DFT results

PET-MAD, on structures that it relaxed and DFT didn't run on CaGe2LiNi2 (0001) (P-3m1) (remark: on the Ca side of (0001)) finished: energy barrier for dissociating gaseous H2 on the surface from a machine learning force field (MLFF), with structures optimised by the same model = 0.00 eV
PET-MAD, on structures that it relaxed and DFT didn't run on α-molybdenum disilicide (110) (I4/mmm) (remark: on (110), with the saddle 0.39 eV below the gas) finished: energy barrier for dissociating gaseous H2 on the surface from a machine learning force field (MLFF), with structures optimised by the same model = 0.00 eV